DFT (r2SCAN) predicts that Ni3Ir2B2 (space group C2/m) has a hyperbolic spectral bandwidth Δ(ħω) of 0.00 eV and an average interband ε₂ between 800 and 2500 nm of 53.
DFT (r2SCAN) gives SmCuPb (space group P63/mmc) a hyperbolic spectral bandwidth Δ(ħω) of 0.01 eV and an average interband ε₂ between 800 and 2500 nm of 29.